At the rev-vdW-DF2 level, Mo(C6H6)(ads) on CN-precovered Mo(110) with a CN areal density of 4.5 × 10^14 cm⁻² (1.12 nm² cell) (remark: the layer rearranges into a higher form than its reference, and a lower one may exist) shows a shortest Mo_ads–Mo_surf distance of 2.67 Å, a maximum Mo–C bond distance in the adsorbate of 2.38 Å and a r_max(C–C), adsorbate-internal bonds of 1.43 Å.

At the rev-vdW-DF2 level, Mo/N-terminated β-Mo2N(001) with adsorbed Mo(NH2)I (remark: the program warned about an electronic state) shows a shortest Mo_ads–Mo_surf distance of 2.27 Å, a d(I_ads–Mo_surf), shortest of 2.85 Å, a d(N_ads–Mo_surf), shortest of 2.16 Å, a Mo-I bond length of the adsorbed species of 2.77 Å, a Mo-N bond length of the adsorbed species of 2.09 Å and a N-H bond length of the adsorbed species of 1.03 Å.